DFT results

LiScS2 in P3m1, (0001) biaxial strain, ε = +2% / SevenNet-0+D3(BJ) (machine-learned potential) / strain energy per atom: 2.770 meV per atom / average in-plane stress (σ_xx + σ_yy)/2 (tensile > 0): 1.092 GPa
BaHgF4 in R-3m / DFT-LDA / conduction-band effective mass: 0.56 m0